DD-RSH-CAM run on Zr3N4 [R-3m], neutral Zr monovacancy (6-fold site), 28-atom cell finished: theoretical HOMO-LUMO gap = 0.000 eV, maximum spin magnetic moment on a single atom = 0.304 μ_B
GW (G₀W₀@r2SCAN) run on La2TaNbO8 [C2], As substituting for O (site 1 of 4), 1 in 16 finished: theoretical HOMO-LUMO gap = 1.747 eV
SCAN+rVV10 run on Sr3Bi2 [R-3] finished: theoretical HOMO-LUMO gap = 0.043 eV
vdW-DF3-opt1 run on ordered In0.875Al0.125P0.5As0.5 [Cm], Se dopant on a P site (site 2 of 4), 1 in 12 finished: theoretical HOMO-LUMO gap = 0.000 eV
r2SCAN0 run on Ba2CuF6 [Cmce] finished: theoretical HOMO-LUMO gap = 6.262 eV, maximum spin magnetic moment on a single atom = 0.850 μ_B
HSE06 run on minium (Pb3O4), Fe dopant on a Pb site (3-fold site), 1 in 12 finished: theoretical HOMO-LUMO gap = 1.512 eV, total spin moment ms of the cell = 4 μ_B, maximum spin magnetic moment on a single atom = 3.611 μ_B
HSE06 run on HfTiB4 [I-4m2], Ag substituting for Ti, 1 in 9 finished: theoretical HOMO-LUMO gap = 0.000 eV
vdW-DF3-opt1 run on SnGe5 [P21], In dopant on a Ge site (site 5 of 5), 1 in 20 finished: theoretical HOMO-LUMO gap = 0.000 eV
GW (G₀W₀@r2SCAN) run on Ca2PtO4 [Cmmm], neutral O monovacancy (4-fold site), 28-atom cell finished: theoretical HOMO-LUMO gap = 2.129 eV
HSE06 run on stannite-type MgCu2SnSe4 finished: theoretical HOMO-LUMO gap = 0.974 eV
HSE06 run on SnGeSi12 [R3m], neutral Si monovacancy (site 8 of 12), 56-atom cell finished: theoretical HOMO-LUMO gap = 0.000 eV
WC run on Sn3Ge2Si7 [P3m1] finished: theoretical HOMO-LUMO gap = 0.059 eV
BEEF-vdW run on ordered InP0.125As0.875 [Amm2], Fe dopant on an In site (site 3 of 5), 1 in 16 (remark: doubtful: the moment doesn't fit the electron count, so bands are partly filled on this k-mesh) finished: theoretical HOMO-LUMO gap = 0.000 eV
HISS run on ordered InP0.75As0.25 [Pm], Si dopant on an In site (site 1 of 8), 1 in 16 finished: theoretical HOMO-LUMO gap = 0.000 eV
DSH run on CsZn2BO3Cl2 [R32], N dopant on an O site, 1 in 12 finished: theoretical HOMO-LUMO gap = 6.385 eV, total spin moment ms of the cell = 1 μ_B, maximum spin magnetic moment on a single atom = 0.533 μ_B
PBE0 run on Mg3Y2Si3N8 [Pm], neutral native Y interstitial, 32-atom cell finished: theoretical HOMO-LUMO gap = 1.723 eV, total spin moment ms of the cell = 1 μ_B, maximum spin magnetic moment on a single atom = 0.095 μ_B